[detailed balance with unit sticking on r²SCAN+rVV10//rev-vdW-DF2] cyclo[CH2CH2CH2CH2CH2CH2CHCH] on Al/Cu-terminated (101)-oriented theta-CuAl2 (remark: the same calculation in rev-vdW-DF2 missed its lab check on binding energies): log10 of the desorption rate constant in s⁻¹ (200 °C) = 8.9, log10 of the desorption rate constant in s⁻¹ (300 °C) = 10.2, log10 of the desorption rate constant in s⁻¹ (400 °C) = 11.1
[detailed balance with unit sticking on rev-vdW-DF2] CH3OH adsorbed on Hf/N-terminated HfN(100) (remark: this method missed its lab check on binding energies): log10 of the desorption rate constant in s⁻¹ (200 °C) = 7.2, log10 of the desorption rate constant in s⁻¹ (300 °C) = 8.7, log10 of the desorption rate constant in s⁻¹ (400 °C) = 9.7
[detailed balance with unit sticking on optB88-vdW//rev-vdW-DF2] HI adsorbed on Si/Ti-terminated Ti5Si3(0001) (remark: the same calculation in rev-vdW-DF2 missed its lab check on binding energies; the program warned about an electronic state; some starts fell apart, so it may be short-lived): log10 of the desorption rate constant in s⁻¹ (200 °C) = 6.5, log10 of the desorption rate constant in s⁻¹ (300 °C) = 8.0, log10 of the desorption rate constant in s⁻¹ (400 °C) = 9.0
[detailed balance with unit sticking on optB88-vdW//rev-vdW-DF2] O2/NiAl(100) (Al-terminated) (remark: the same calculation in rev-vdW-DF2 missed its lab check on binding energies; some starts fell apart, so it may be short-lived): log10 of the desorption rate constant in s⁻¹ (200 °C) = -26.9, log10 of the desorption rate constant in s⁻¹ (300 °C) = -19.4, log10 of the desorption rate constant in s⁻¹ (400 °C) = -14.2
[detailed balance with unit sticking on r²SCAN+rVV10//rev-vdW-DF2] MoOI2 surface species on tetragonal MoSi2(110) with Mo and Si in the outermost layer (remark: the same calculation in rev-vdW-DF2 missed its lab check on binding energies): log10 of the desorption rate constant in s⁻¹ (200 °C) = -35.8, log10 of the desorption rate constant in s⁻¹ (300 °C) = -26.2, log10 of the desorption rate constant in s⁻¹ (400 °C) = -19.4
[detailed balance with unit sticking on rev-vdW-DF2] SiCl2 adsorbed on Rh(100) (remark: this method missed its lab check on binding energies; some starts fell apart, so it may be short-lived): log10 of the desorption rate constant in s⁻¹ (200 °C) = -20.5, log10 of the desorption rate constant in s⁻¹ (300 °C) = -14.0, log10 of the desorption rate constant in s⁻¹ (400 °C) = -9.5
[detailed balance with unit sticking on optB88-vdW//rev-vdW-DF2] Al(N(CH3)2)2(MeCp) adsorbed on Al-terminated D023-ZrAl3(110) (remark: the same calculation in rev-vdW-DF2 missed its lab check on binding energies): log10 of the desorption rate constant in s⁻¹ (200 °C) = -10.9, log10 of the desorption rate constant in s⁻¹ (300 °C) = -5.3, log10 of the desorption rate constant in s⁻¹ (400 °C) = -1.4
[detailed balance with unit sticking on RPBE//rev-vdW-DF2] AlHCl2 on Al/Ru-terminated RuAl(110) (remark: the same calculation in rev-vdW-DF2 missed its lab check on binding energies; some starts fell apart, so it may be short-lived): log10 of the desorption rate constant in s⁻¹ (200 °C) = -5.3, log10 of the desorption rate constant in s⁻¹ (300 °C) = -1.5, log10 of the desorption rate constant in s⁻¹ (400 °C) = 1.1
[detailed balance with unit sticking on RPBE//rev-vdW-DF2] adsorbed HCN on the Al/Cu-terminated (001) facet of the η2 phase of CuAl (lattice parameters a > c > b) (remark: the same calculation in rev-vdW-DF2 missed its lab check on binding energies): log10 of the desorption rate constant in s⁻¹ (200 °C) = 7.5, log10 of the desorption rate constant in s⁻¹ (300 °C) = 9.0, log10 of the desorption rate constant in s⁻¹ (400 °C) = 10.1
[detailed balance with unit sticking on optB88-vdW//rev-vdW-DF2] AlH2(acac)/Co(0001), acac: acetylacetonate (remark: the same calculation in rev-vdW-DF2 missed its lab check on binding energies; some starts fell apart, so it may be short-lived): log10 of the desorption rate constant in s⁻¹ (200 °C) = -0.1, log10 of the desorption rate constant in s⁻¹ (300 °C) = 3.3, log10 of the desorption rate constant in s⁻¹ (400 °C) = 5.6
[detailed balance with unit sticking on r²SCAN+rVV10//rev-vdW-DF2] CH3I adsorbed on silicon-terminated ZrSi2(021) (lattice axes c < a < b) (remark: the same calculation in rev-vdW-DF2 missed its lab check on binding energies): log10 of the desorption rate constant in s⁻¹ (200 °C) = 8.0, log10 of the desorption rate constant in s⁻¹ (300 °C) = 9.2, log10 of the desorption rate constant in s⁻¹ (400 °C) = 10.0
[detailed balance with unit sticking on optB88-vdW//rev-vdW-DF2] AlH2(CH3) adsorbed on Al-terminated Ni2Al3(10-11) (remark: the same calculation in rev-vdW-DF2 missed its lab check on binding energies): log10 of the desorption rate constant in s⁻¹ (200 °C) = -6.5, log10 of the desorption rate constant in s⁻¹ (300 °C) = -2.5, log10 of the desorption rate constant in s⁻¹ (400 °C) = 0.3